Calculated properties

[rev-vdW-DF2] bare Co(0001), ordered monolayer of the carboxylic acid C7H5F9O2 (R-COOH → RCOO* + ½ H2, R = 1H,1H,2H,2H-perfluorohexyl), 3.17 molecules per nm², 1 per cell (remark: not checked against measurements; uncertain by about 0.2 μB): change in the ferromagnetic slab's spin moment on coating = 0.0 μB per molecule
[r2SCAN+rVV10 on rev-vdW-DF2 geometries] bare Ni(111), ordered monolayer of the carboxylic acid C9H18O2 (R-COOH → RCOO* + ½ H2, R = octyl), 3.85 molecules per nm², 1 per cell (remark: not checked against measurements; uncertain by about 0.2 μB): change in the ferromagnetic slab's spin moment on coating = 0.2 μB per molecule